HSE06 on r2SCAN geometries gives a Zn atom (bonded to 3 O; to 4 O without the defect; 2.72 Å from the defect) at interstitial H (charge -1; as H on metal; nearest metals Zn at 1.8 Å, In at 1.9 Å, Zn at 2.7 Å, Ga at 2.7 Å and In at 2.8 Å) in InGaZnO4 in a low-density amorphous state at 5.24 g/cm³ (remark: such values missed their lab check; a learned potential made the glass; usually not the lowest form at this charge; includes a lasting rearrangement of the glass) a ⁶⁷Zn NQCC (C_Q) of 52.6 MHz.